Relaxed structures from a DFT study of these cases:
- an O vacancy with added N near the interface of amorphous HfO2 on amorphous SiO2 (model 2)
- an O vacancy near the interface of amorphous HfO2 on amorphous SiO2 (model 2)

They can include metastable forms and reference structures, such as a clean host or a free molecule. Learned potentials proposed many of the starting structures, and made any amorphous part.

A periodic cell (Hf40NO149Si35, charge -3), relaxed in r2SCAN:
225
Lattice="11 0 0 0 11 0 0 0 24.807" pbc="T T T"
Hf 7.76 1.845 0.285
O 4.953 9.367 0.313
O 2.403 9.916 0.295
O 7.238 8.095 0.483
Hf 1.462 0.756 0.687
O 0.774 7.788 0.779
O 8.818 3.363 0.935
Hf 6.605 4.579 1.09
O 5.334 6.213 1.197
O 4.506 3.866 1.309
Hf 8.595 9.327 1.287
Hf 10.564 4.257 1.462
Hf 4.57 1.902 1.59
O 0.312 2.244 1.63
Hf 3.361 5.562 1.574
O 8.257 0.312 1.672
O 3.351 7.638 1.826
O 6.559 2.5 1.862
Hf 5.314 8.181 1.87
O 1.559 4.529 2.124
O 0.732 10.695 2.247
Hf 1.763 8.779 2.263
O 2.795 1.36 2.522
O 9.776 8.564 2.557
O 7.441 5.275 2.655
O 6.862 9.3 2.845
O 5.312 0.533 2.946
O 10.259 5.49 3.008
Hf 7.204 0.394 3.401
Hf 0.659 1.399 3.528
O 3.276 5.663 3.634
O 1.155 7.259 3.578
O 5.434 7.148 3.895
Hf 1.28 5.188 4.01
Hf 10.117 7.328 4.032
Hf 3.627 0.027 4.13
O 2.162 9.589 4.274
O 0.064 3.209 4.404
Hf 7.186 5.573 4.536
O 10.13 0.782 4.707
O 7.575 1.887 4.698
O 8.235 7.337 4.834
O 1.988 1.19 4.989
O 4.437 1.858 5.009
O 5.535 4.42 5.011
Hf 6.381 8.636 4.971
O 7.835 10.181 4.981
O 10.673 8.876 5.321
O 4.884 10.003 5.308
O 8.261 4.215 5.369
Hf 4.253 5.982 5.389
O 0.022 5.997 5.506
Hf 9.44 2.65 5.645
O 2.47 4.481 5.595
Hf 6.088 2.62 5.929
Hf 2.881 2.64 6.139
O 6.222 6.685 6.128
Hf 1.609 8.944 6.062
Hf 9.464 10.388 6.137
O 3.028 7.451 6.223
O 6.039 0.892 7.046
O 6.287 8.931 7.033
O 2.761 10.319 7.01
O 8.916 1.115 7.087
O 4.477 3.107 7.245
O 10.045 3.817 7.223
Hf 0.07 5.598 7.403
O 8.857 8.99 7.544
O 0.272 10.152 7.501
Hf 4.842 10.264 7.53
O 4.384 5.673 7.634
O 7.121 3.275 7.705
Hf 7.448 7.382 7.695
O 1.825 2.136 7.75
O 0.977 7.564 7.789
O 9.367 6.487 8.021
O 1.844 5.041 8.211
Hf 2.989 6.851 8.323
Hf 1.703 0.178 8.698
Hf 7.325 1.245 8.705
Hf 5.331 4.137 8.767
O 6.992 5.561 8.752
O 3.978 8.606 8.805
Hf 10.423 8.608 8.77
Hf 8.71 4.316 8.871
O 3.636 0.551 9.083
O 6.112 10.586 9.115
Hf 1.518 3.405 9.438
O 10.723 4.594 9.481
O 7.153 8.07 9.499
O 8.831 2.451 9.566
O 5.898 2.355 9.71
O 0.56 1.577 9.793
O 3.528 3.458 9.948
O 1.745 9.595 10.082
O 10.26 10.05 10.186
O 8.053 0.213 10.437
O 2.945 6.735 10.395
O 10.721 7.48 10.4
O 5.199 5.314 10.466
O 8.63 5.346 10.729
Hf 4.439 1.374 10.793
Hf 3.524 8.694 10.832
Hf 6.593 9.611 10.783
Hf 9.857 1.178 10.913
Hf 6.843 6.456 10.887
O 1.526 4.461 11.225
O 4.625 10.346 11.226
O 5.359 7.965 11.295
Hf 10.587 5.189 11.45
Hf 3.481 4.999 11.576
Hf 0.231 8.977 11.691
O 2.74 1.677 11.836
O 7.956 8.069 11.788
N 10.033 3.217 11.916
O 5.95 1.275 12.169
O 0.416 0.384 12.254
O 2.144 8.925 12.643
O 4.775 3.934 12.749
O 0.298 6.967 12.729
O 8.633 1.263 12.845
O 6.591 5.861 12.782
Si 1.675 1.161 12.932
O 7.206 10.098 12.908
Si 7.091 0.736 13.092
Si 8.973 2.886 13.14
Si 8.312 8.845 13.133
O 9.817 9.348 13.077
O 7.477 3.475 13.205
O 2.767 5.965 13.231
Si 6.167 4.447 13.388
O 0.387 4.842 13.777
Si 1.295 6.224 13.788
O 2.472 0.154 13.95
O 1.236 2.35 13.959
Si 2.33 9.578 14.133
O 7.918 8.097 14.502
O 6.816 1.023 14.649
O 9.709 3.012 14.608
Si 0.271 3.446 14.603
O 3.667 8.919 14.741
O 6.033 4.526 15.022
O 1.098 9.318 15.184
O 1.315 6.793 15.332
O 8.349 5.728 15.66
Si 8.49 7.351 15.806
O 5.88 9.847 15.808
Si 6.029 0.439 15.898
O 10.002 7.819 16.003
Si 4.584 8.909 16.045
O 4.548 1.095 16.051
O 0.746 3.85 16.102
Si 0.589 8.049 16.067
Si 7.137 4.745 16.162
O 5.109 7.421 16.332
O 7.671 3.343 16.762
O 7.608 7.768 17.11
O 6.878 0.855 17.213
O 2.647 2.482 17.189
O 3.767 9.441 17.334
Si 4.081 1.83 17.424
O 6.425 5.462 17.435
Si 1.351 3.379 17.502
Si 6.194 7.044 17.478
O 0.886 8.258 17.66
Si 6.848 2.384 17.763
O 5.279 2.843 17.837
O 0.166 2.581 18.292
O 1.847 4.566 18.513
O 3.963 0.749 18.619
Si 3.568 10.199 18.747
O 5.618 7.482 18.883
Si 0.788 9.067 19.079
O 7.517 2.372 19.202
O 2.032 10.079 19.156
O 10.508 10.054 19.226
O 9.601 4.351 19.554
Si 10.58 3.05 19.732
O 4.465 9.568 19.916
Si 2.03 4.455 20.139
O 8.17 10.934 20.166
Si 5.21 8.191 20.256
Si 8.155 1.522 20.407
O 0.8 8.104 20.377
O 9.736 1.907 20.472
O 3.487 3.887 20.529
O 7.837 6.245 20.515
O 9.032 8.49 20.514
Si 9.482 10.024 20.485
O 0.867 3.431 20.646
Si 9.053 5.215 20.822
O 1.833 5.859 20.865
O 4.316 7.17 21.107
O 6.532 8.538 21.089
O 10.28 6.101 21.313
Si 7.887 7.691 21.278
Si 0.688 6.862 21.417
O 5.946 4.162 21.547
O 7.302 1.936 21.699
Si 4.38 3.949 21.884
O 10.105 10.412 21.913
O 8.545 4.208 21.974
Si 7.168 3.436 22.331
O 4.263 2.462 22.557
Si 4.306 6.85 22.709
O 3.931 5.245 22.76
O 8.213 7.57 22.849
O 0.865 7.218 22.961
O 3.926 10.76 23.102
O 5.782 6.973 23.313
O 3.464 8.098 23.339
Si 9.999 10.894 23.472
Si 4.283 1.252 23.632
O 8.813 0.969 23.679
O 0.392 0.595 23.872
O 6.859 3.3 23.897
Si 7.223 7.049 24.035
Si 3.672 9.495 24.172
Si 0.949 6.62 24.508
O 9.641 9.674 24.478
O 5.573 1.193 24.641
O 7.671 5.642 24.584
O 10.848 5.425 24.733
O 2.392 5.907 24.704
O 3.163 1.677 24.757

A periodic cell (Hf40NO149Si35, charge -2, net moment 1 μB), relaxed in r2SCAN:
225
Lattice="11 0 0 0 11 0 0 0 24.807" pbc="T T T"
Hf 7.704 1.767 0.419
O 4.984 9.34 0.419
O 7.279 8.003 0.5
O 2.444 9.912 0.45
Hf 1.377 0.738 0.66
O 0.72 7.743 0.679
O 8.769 3.301 1.026
Hf 6.523 4.527 0.994
O 5.261 6.203 1.078
O 4.391 3.917 1.27
Hf 8.573 9.291 1.38
Hf 4.465 1.941 1.539
Hf 10.521 4.225 1.467
O 0.291 2.225 1.61
Hf 3.295 5.602 1.6
O 8.067 0.231 1.825
O 6.405 2.542 1.854
Hf 5.408 8.014 1.857
O 3.369 7.782 1.956
O 1.532 4.511 2.123
Hf 1.541 8.721 2.167
O 0.669 10.679 2.241
O 9.951 8.586 2.524
O 2.73 1.307 2.554
O 7.328 5.269 2.554
O 5.09 0.385 2.715
O 6.901 9.108 2.827
O 10.23 5.476 2.998
Hf 0.685 1.413 3.527
O 1.171 7.212 3.499
Hf 6.915 0.147 3.58
O 3.259 5.638 3.651
O 5.426 7.124 3.921
Hf 1.271 5.141 4.022
Hf 10.151 7.312 4.024
O 2.369 9.611 4.13
Hf 3.676 0.195 4.216
O 0.05 3.216 4.357
Hf 7.167 5.466 4.455
O 8.264 7.175 4.596
O 7.516 1.677 4.691
O 10.237 0.776 4.777
O 5.325 10.179 4.887
O 2.013 1.294 5.01
O 5.482 4.368 4.951
O 8.01 10.006 4.952
O 4.486 1.862 5.053
Hf 6.576 8.466 5.089
O 8.087 3.983 5.321
O 10.78 8.876 5.292
Hf 4.28 5.979 5.401
O 0.041 6.01 5.486
O 2.451 4.491 5.629
Hf 9.467 2.587 5.655
Hf 6.206 2.675 5.944
Hf 1.733 8.992 5.97
O 6.334 6.556 6.11
Hf 2.932 2.691 6.206
O 3.082 7.492 6.179
Hf 9.541 10.361 6.154
O 2.962 10.431 6.747
O 6.091 0.919 7.07
O 8.954 1.111 7.08
O 6.066 8.863 7.061
O 10.035 3.861 7.158
O 4.554 3.139 7.251
Hf 0.101 5.622 7.4
O 0.423 10.173 7.456
O 4.405 5.715 7.623
O 8.916 9.064 7.636
Hf 4.878 10.346 7.612
O 7.162 3.306 7.731
Hf 7.476 7.434 7.703
O 1.039 7.591 7.741
O 1.837 2.181 7.768
O 9.402 6.511 8.005
O 1.872 5.072 8.225
Hf 3.009 6.897 8.332
Hf 1.697 0.238 8.727
Hf 7.353 1.286 8.744
Hf 5.362 4.185 8.791
O 7.016 5.588 8.784
O 3.909 8.687 8.818
Hf 10.519 8.65 8.79
Hf 8.734 4.36 8.875
O 3.629 0.58 9.075
O 6.105 10.653 9.181
Hf 1.544 3.451 9.467
O 10.745 4.622 9.467
O 7.136 8.137 9.524
O 8.88 2.478 9.551
O 5.92 2.398 9.731
O 0.6 1.594 9.807
O 3.551 3.494 9.954
O 1.727 9.631 10.077
O 10.283 10.102 10.18
O 2.95 6.77 10.388
O 10.745 7.519 10.402
O 8.071 0.254 10.459
O 5.202 5.369 10.47
O 8.657 5.387 10.734
Hf 4.455 1.405 10.814
Hf 6.589 9.635 10.833
Hf 9.866 1.205 10.931
Hf 6.86 6.5 10.888
Hf 3.509 8.729 10.859
O 1.542 4.502 11.235
O 4.6 10.383 11.243
O 5.346 8.003 11.314
Hf 10.6 5.222 11.461
Hf 3.497 5.043 11.593
Hf 0.224 9.024 11.72
O 2.746 1.705 11.836
O 7.955 8.101 11.816
N 10.046 3.245 11.911
O 5.963 1.288 12.177
O 0.427 0.405 12.259
O 2.137 8.968 12.648
O 4.784 3.963 12.746
O 0.295 7.008 12.731
O 6.597 5.892 12.778
Si 1.683 1.192 12.94
O 8.648 1.292 12.853
O 7.212 10.127 12.936
Si 7.106 0.767 13.113
Si 8.98 2.921 13.134
O 9.812 9.384 13.097
O 7.479 3.498 13.173
O 2.768 6.017 13.23
Si 8.311 8.868 13.168
Si 6.179 4.476 13.387
O 0.391 4.877 13.758
Si 1.294 6.265 13.792
O 2.476 0.189 13.96
O 1.232 2.386 13.951
Si 2.329 9.613 14.148
O 7.918 8.117 14.531
O 9.705 3.06 14.601
Si 0.27 3.485 14.596
O 6.832 1.057 14.665
O 3.664 8.945 14.744
O 6.055 4.537 15.018
O 1.089 9.348 15.184
O 1.301 6.825 15.334
O 8.352 5.751 15.69
Si 8.481 7.374 15.844
O 5.889 9.861 15.801
Si 6.037 0.452 15.905
O 4.551 1.096 16.041
O 9.992 7.854 16.035
Si 4.586 8.934 16.048
O 0.739 3.893 16.092
Si 0.58 8.082 16.075
Si 7.141 4.76 16.176
O 5.097 7.442 16.341
O 7.671 3.359 16.784
O 2.635 2.484 17.124
O 7.584 7.781 17.143
O 6.871 0.87 17.227
O 3.769 9.474 17.334
Si 4.068 1.844 17.4
O 6.404 5.469 17.438
Si 1.349 3.377 17.475
Si 6.167 7.049 17.495
O 0.897 8.291 17.661
Si 6.83 2.401 17.773
O 5.261 2.861 17.819
O 0.167 2.569 18.258
O 1.865 4.54 18.502
O 3.927 0.784 18.613
Si 3.578 10.225 18.752
O 5.563 7.448 18.905
Si 0.798 9.073 19.092
O 7.47 2.384 19.229
O 2.058 10.06 19.204
O 10.527 10.068 19.26
O 9.591 4.304 19.551
Si 10.581 3.01 19.706
O 4.523 9.62 19.898
Si 2.037 4.416 20.123
O 8.138 10.91 20.1
Si 5.198 8.213 20.262
Si 8.142 1.493 20.383
O 9.732 1.858 20.431
O 0.787 8.077 20.364
O 9.017 8.45 20.445
O 3.501 3.88 20.537
O 7.82 6.19 20.521
Si 9.436 9.996 20.459
O 0.874 3.384 20.62
Si 9.038 5.159 20.821
O 1.828 5.822 20.841
O 6.541 8.508 21.079
O 4.252 7.267 21.15
Si 7.892 7.653 21.246
O 10.265 6.061 21.291
Si 0.674 6.817 21.369
O 5.957 4.097 21.602
O 7.335 1.869 21.719
Si 4.38 3.936 21.899
O 9.954 10.367 21.939
O 8.552 4.154 21.987
Si 7.19 3.361 22.365
O 4.207 2.442 22.564
Si 4.306 6.872 22.73
O 3.956 5.258 22.761
O 8.247 7.554 22.819
O 0.859 7.161 22.919
O 3.879 10.707 23.177
O 5.799 7.027 23.285
O 3.459 8.064 23.469
Si 9.898 10.839 23.495
Si 4.211 1.23 23.632
O 8.771 0.953 23.787
O 0.341 0.472 23.858
O 6.87 3.209 23.933
Si 7.252 7.023 23.991
Si 3.696 9.463 24.282
Si 0.907 6.54 24.436
O 7.622 5.578 24.498
O 9.544 9.64 24.526
O 5.48 1.188 24.658
O 3.064 1.674 24.736
O 10.812 5.358 24.705
O 2.357 5.89 24.713

A periodic cell (Hf40NO149Si35, charge -1), relaxed in r2SCAN:
225
Lattice="11 0 0 0 11 0 0 0 24.807" pbc="T T T"
Hf 7.731 1.779 0.328
O 4.988 9.372 0.429
O 2.453 9.9 0.45
O 7.258 8.01 0.5
Hf 1.408 0.731 0.662
O 0.739 7.717 0.681
O 8.732 3.338 1.04
Hf 6.626 4.498 1.111
O 5.322 6.163 1.146
Hf 8.601 9.278 1.312
O 4.51 3.849 1.408
Hf 10.54 4.215 1.474
Hf 4.516 1.869 1.612
O 0.302 2.218 1.603
Hf 3.357 5.556 1.616
O 8.219 0.244 1.733
Hf 5.412 8.025 1.842
O 3.383 7.759 1.937
O 6.509 2.344 1.97
O 1.557 4.503 2.131
Hf 1.565 8.713 2.152
O 0.659 10.664 2.214
O 9.904 8.539 2.496
O 2.754 1.252 2.572
O 7.373 5.278 2.683
O 6.855 9.218 2.823
O 5.126 0.333 2.877
O 10.241 5.498 2.982
Hf 7.07 0.353 3.395
Hf 0.686 1.4 3.519
O 1.169 7.236 3.524
O 3.276 5.657 3.652
O 5.412 7.23 3.906
Hf 1.271 5.168 4.009
Hf 10.143 7.323 4.03
O 2.318 9.645 4.13
Hf 3.637 0.203 4.314
O 0.039 3.213 4.318
Hf 7.219 5.53 4.58
O 7.553 1.79 4.677
O 10.234 0.766 4.761
O 8.268 7.312 4.782
O 7.944 10.137 4.895
O 2 1.347 5.024
O 4.483 1.918 5.044
O 5.53 4.453 5.007
Hf 6.507 8.603 5.001
O 10.769 8.905 5.239
O 5.059 10.039 5.196
O 8.155 4.069 5.413
Hf 4.269 6.035 5.406
O 0.005 5.998 5.47
O 2.438 4.561 5.638
Hf 9.489 2.592 5.656
Hf 6.203 2.694 5.965
Hf 1.695 9.011 5.965
O 6.291 6.697 6.13
Hf 9.516 10.36 6.14
Hf 2.932 2.757 6.199
O 3.085 7.535 6.17
O 2.91 10.474 6.771
O 6.076 0.942 7.045
O 6.425 8.97 7.015
O 8.93 1.083 7.065
O 10.133 3.767 7.17
O 4.551 3.158 7.252
Hf 0.097 5.576 7.379
O 0.404 10.232 7.394
Hf 4.931 10.285 7.507
O 4.387 5.716 7.601
O 9.048 8.917 7.569
O 7.154 3.314 7.743
O 1.018 7.58 7.701
O 1.862 2.22 7.758
Hf 7.524 7.387 7.765
O 9.312 6.3 7.93
O 1.863 5.067 8.24
Hf 2.986 6.888 8.312
Hf 1.767 0.279 8.62
Hf 7.341 1.282 8.738
O 3.978 8.67 8.726
Hf 5.334 4.181 8.811
O 6.974 5.593 8.793
Hf 10.642 8.749 8.839
Hf 8.72 4.361 8.882
O 3.679 0.573 9.045
O 6.148 10.594 9.1
O 8.891 2.452 9.527
Hf 1.516 3.442 9.488
O 10.73 4.623 9.48
O 7.193 8.108 9.523
O 5.912 2.394 9.727
O 0.609 1.573 9.779
O 1.673 9.575 9.892
O 3.538 3.488 9.96
O 10.242 10.12 10.247
O 2.941 6.801 10.36
O 10.729 7.541 10.395
O 8.037 0.261 10.457
O 5.174 5.372 10.48
O 8.628 5.379 10.734
Hf 4.436 1.426 10.815
Hf 3.496 8.765 10.771
Hf 6.588 9.646 10.804
Hf 9.863 1.2 10.914
Hf 6.829 6.493 10.921
O 1.532 4.516 11.238
O 5.319 8.013 11.24
O 4.612 10.395 11.195
Hf 10.58 5.21 11.47
Hf 3.476 5.061 11.605
O 2.715 1.696 11.821
O 7.909 8.1 11.83
Hf 0.177 9.024 11.78
N 10.034 3.24 11.9
O 5.927 1.308 12.188
O 0.421 0.371 12.261
O 2.14 8.998 12.585
O 4.753 3.964 12.75
O 0.273 7.016 12.744
O 8.623 1.293 12.833
O 6.549 5.895 12.796
Si 1.669 1.176 12.94
O 7.172 10.134 12.922
Si 7.079 0.776 13.109
Si 8.959 2.918 13.12
O 7.463 3.51 13.141
O 9.761 9.369 13.127
O 2.746 6.037 13.227
Si 8.252 8.868 13.187
Si 6.152 4.464 13.396
O 0.378 4.865 13.743
Si 1.271 6.258 13.8
O 1.205 2.369 13.942
O 2.482 0.18 13.951
Si 2.339 9.601 14.115
O 7.862 8.112 14.543
O 9.681 3.06 14.586
Si 0.249 3.474 14.589
O 6.828 1.059 14.665
O 3.662 8.922 14.721
O 6.046 4.507 15.025
O 1.081 9.314 15.124
O 1.277 6.798 15.344
O 8.332 5.747 15.687
Si 8.459 7.37 15.846
O 5.875 9.859 15.787
Si 6.026 0.45 15.902
O 4.539 1.092 16.03
O 9.971 7.861 16.003
Si 4.576 8.926 16.037
O 0.719 3.88 16.082
Si 0.561 8.075 16.055
Si 7.129 4.749 16.186
O 5.092 7.439 16.344
O 7.661 3.353 16.802
O 2.611 2.456 17.107
O 6.856 0.864 17.228
O 7.578 7.773 17.156
O 3.752 9.467 17.318
Si 4.049 1.832 17.391
O 6.387 5.463 17.44
Si 1.333 3.358 17.464
Si 6.158 7.044 17.501
O 0.88 8.295 17.638
Si 6.808 2.393 17.78
O 5.239 2.854 17.814
O 0.143 2.562 18.251
O 1.864 4.514 18.489
O 3.914 0.772 18.604
Si 3.565 10.213 18.741
O 5.565 7.441 18.916
Si 0.785 9.061 19.078
O 7.433 2.37 19.244
O 2.045 10.046 19.197
O 10.505 10.047 19.237
O 9.579 4.305 19.554
Si 10.564 3.006 19.7
O 4.51 9.609 19.892
Si 2.029 4.394 20.109
O 8.127 10.904 20.131
Si 5.19 8.208 20.268
Si 8.124 1.491 20.394
O 9.711 1.861 20.431
O 0.776 8.066 20.355
O 3.484 3.844 20.542
O 7.818 6.194 20.52
O 9.009 8.453 20.486
Si 9.436 9.994 20.454
O 0.859 3.375 20.614
Si 9.038 5.166 20.821
O 1.828 5.81 20.81
O 6.523 8.498 21.11
O 4.25 7.258 21.16
O 10.267 6.058 21.307
Si 7.878 7.646 21.262
Si 0.684 6.803 21.36
O 5.94 4.112 21.602
O 7.327 1.88 21.739
Si 4.363 3.93 21.898
O 10.01 10.379 21.911
O 8.538 4.174 21.999
Si 7.175 3.381 22.357
O 4.224 2.448 22.599
Si 4.298 6.852 22.733
O 3.918 5.247 22.754
O 8.226 7.51 22.839
O 0.907 7.121 22.917
O 3.902 10.725 23.195
O 5.786 6.947 23.323
O 3.482 8.065 23.477
Si 9.964 10.831 23.463
Si 4.248 1.24 23.661
O 0.401 0.459 23.846
O 8.846 0.96 23.766
O 6.87 3.235 23.938
Si 7.24 6.987 24.016
Si 3.708 9.468 24.278
Si 0.952 6.513 24.438
O 9.583 9.621 24.478
O 7.654 5.582 24.605
O 5.534 1.185 24.683
O 10.863 5.323 24.709
O 2.407 5.876 24.745
O 3.126 1.668 24.797

A periodic cell (Hf40NO149Si35, net moment 1 μB), relaxed in r2SCAN:
225
Lattice="11 0 0 0 11 0 0 0 24.807" pbc="T T T"
O 3.122 1.67 0.005
Hf 7.722 1.774 0.318
O 4.971 9.383 0.436
O 7.25 8.028 0.495
O 2.437 9.896 0.453
Hf 1.404 0.73 0.668
O 0.739 7.69 0.695
O 8.719 3.338 1.043
Hf 6.638 4.507 1.098
O 5.324 6.165 1.15
Hf 8.611 9.277 1.3
O 4.532 3.842 1.428
Hf 10.533 4.208 1.474
Hf 4.516 1.863 1.62
O 0.292 2.216 1.622
Hf 3.365 5.548 1.624
O 8.23 0.235 1.723
Hf 5.406 8.034 1.835
O 3.376 7.754 1.95
O 6.519 2.29 2
O 1.553 4.496 2.146
Hf 1.554 8.704 2.154
O 0.654 10.662 2.227
O 9.897 8.531 2.505
O 2.746 1.254 2.583
O 7.383 5.275 2.679
O 6.837 9.229 2.834
O 5.111 0.319 2.893
O 10.242 5.495 2.988
Hf 7.065 0.376 3.366
Hf 0.673 1.396 3.525
O 1.158 7.247 3.567
O 3.264 5.66 3.664
O 5.412 7.216 3.91
Hf 1.261 5.169 4.015
Hf 10.12 7.311 4.033
O 2.298 9.643 4.146
Hf 3.618 0.2 4.31
O 0.014 3.205 4.348
Hf 7.194 5.534 4.569
O 7.557 1.791 4.692
O 10.212 0.766 4.77
O 8.25 7.31 4.814
O 7.905 10.152 4.908
O 1.986 1.337 5.039
O 5.512 4.439 5.006
Hf 6.477 8.612 5.002
O 4.468 1.902 5.067
O 4.998 10.014 5.234
O 10.735 8.895 5.261
O 8.13 4.079 5.422
Hf 4.256 6.02 5.407
O 10.98 5.983 5.485
O 2.423 4.544 5.646
Hf 9.459 2.596 5.653
Hf 6.189 2.687 5.966
Hf 1.672 8.977 5.955
O 6.265 6.68 6.137
Hf 9.486 10.367 6.125
Hf 2.916 2.743 6.219
O 3.063 7.506 6.193
O 2.847 10.43 6.821
O 6.063 0.926 7.049
O 6.378 8.947 7.028
O 8.929 1.085 7.101
O 10.059 3.784 7.207
O 4.545 3.152 7.263
Hf 0.098 5.561 7.387
O 8.962 8.933 7.543
O 0.355 10.146 7.452
Hf 4.894 10.27 7.51
O 4.396 5.705 7.629
Hf 7.494 7.367 7.745
O 1.007 7.546 7.732
O 1.852 2.185 7.782
O 7.165 3.28 7.757
O 9.374 6.412 8.012
O 1.865 5.033 8.242
Hf 2.99 6.869 8.326
Hf 1.742 0.215 8.635
Hf 7.324 1.256 8.723
Hf 5.338 4.165 8.816
O 7.011 5.559 8.805
Hf 10.534 8.624 8.765
O 3.962 8.65 8.756
Hf 8.734 4.325 8.899
O 3.66 0.543 9.042
O 6.118 10.591 9.105
Hf 1.507 3.416 9.499
O 10.738 4.637 9.467
O 7.179 8.078 9.514
O 5.897 2.369 9.722
O 8.851 2.459 9.656
O 0.56 1.539 9.758
O 3.524 3.482 9.97
O 1.696 9.575 9.997
O 10.245 10.037 10.193
O 8.052 0.18 10.404
O 2.933 6.776 10.381
O 10.747 7.449 10.409
O 5.185 5.348 10.489
Hf 4.433 1.385 10.788
O 8.665 5.361 10.78
Hf 3.509 8.737 10.806
Hf 6.584 9.614 10.789
Hf 9.862 1.05 10.86
Hf 6.834 6.476 10.932
O 1.501 4.525 11.246
O 4.621 10.366 11.206
O 5.338 7.982 11.255
Hf 10.646 5.458 11.38
Hf 3.474 5.039 11.603
Hf 0.248 9.026 11.74
O 2.696 1.666 11.771
O 7.941 8.076 11.815
N 10.025 3.311 11.858
O 0.397 0.376 12.234
O 5.925 1.289 12.172
O 2.167 9.026 12.615
O 0.343 7.071 12.742
O 8.61 1.318 12.754
O 4.736 3.96 12.771
O 6.531 5.906 12.811
Si 1.657 1.183 12.905
O 7.203 10.124 12.89
Si 7.077 0.757 13.087
Si 8.903 2.927 13.101
O 7.435 3.526 13.081
O 9.797 9.388 13.057
O 2.76 6.014 13.238
Si 8.296 8.864 13.158
Si 6.127 4.479 13.408
O 0.342 4.918 13.73
O 1.166 2.436 13.813
Si 1.3 6.273 13.819
O 2.43 0.222 13.967
Si 2.345 9.635 14.145
O 9.697 3.064 14.508
O 7.921 8.128 14.525
O 6.875 1.056 14.644
Si 0.259 3.516 14.564
O 3.69 8.985 14.725
O 6.071 4.486 15.031
O 1.097 9.325 15.155
O 1.305 6.81 15.355
O 8.343 5.758 15.674
Si 8.483 7.381 15.843
O 5.914 9.875 15.785
Si 6.064 0.466 15.894
O 4.575 1.106 16.008
O 9.999 7.854 16.012
Si 4.605 8.957 16.041
O 0.732 3.871 16.055
Si 0.585 8.082 16.084
Si 7.146 4.765 16.195
O 5.107 7.462 16.331
O 7.695 3.377 16.813
O 2.627 2.461 17.066
O 7.593 7.789 17.14
O 6.893 0.89 17.213
O 3.779 9.493 17.32
Si 4.071 1.848 17.366
Si 1.351 3.357 17.449
O 6.395 5.486 17.435
Si 6.169 7.068 17.495
O 0.902 8.294 17.662
Si 6.828 2.413 17.78
O 5.258 2.873 17.786
O 0.149 2.578 18.23
O 1.888 4.514 18.465
O 3.931 0.798 18.587
Si 3.584 10.24 18.743
O 5.579 7.475 18.907
Si 0.806 9.078 19.097
O 2.064 10.067 19.195
O 10.522 10.061 19.24
O 7.429 2.382 19.252
O 9.584 4.317 19.546
Si 10.572 3.018 19.685
O 4.531 9.641 19.894
Si 2.043 4.404 20.09
O 8.138 10.916 20.13
Si 5.203 8.234 20.264
Si 8.134 1.502 20.395
O 9.721 1.873 20.417
O 0.796 8.095 20.382
O 3.494 3.853 20.532
O 7.826 6.207 20.514
O 9.021 8.463 20.48
Si 9.447 10.005 20.451
O 0.871 3.386 20.591
Si 9.046 5.178 20.816
O 1.835 5.824 20.78
O 6.535 8.513 21.11
O 4.256 7.284 21.151
O 10.277 6.071 21.298
Si 7.889 7.658 21.256
Si 0.697 6.809 21.358
O 5.941 4.118 21.607
O 7.345 1.892 21.745
Si 4.363 3.943 21.895
O 10.019 10.386 21.912
O 8.543 4.192 21.997
Si 7.183 3.395 22.356
O 4.213 2.465 22.608
O 3.914 5.265 22.741
Si 4.3 6.868 22.721
O 8.232 7.523 22.836
O 0.924 7.099 22.922
O 3.89 10.736 23.202
O 5.785 6.96 23.322
O 3.478 8.071 23.478
Si 9.972 10.83 23.463
Si 4.239 1.252 23.663
O 8.839 0.942 23.774
O 0.399 0.476 23.852
O 6.876 3.247 23.94
Si 7.24 7.004 24.007
Si 3.695 9.474 24.276
Si 0.961 6.493 24.441
O 9.611 9.613 24.481
O 7.657 5.602 24.608
O 5.53 1.199 24.683
O 10.87 5.303 24.709
O 2.415 5.859 24.758
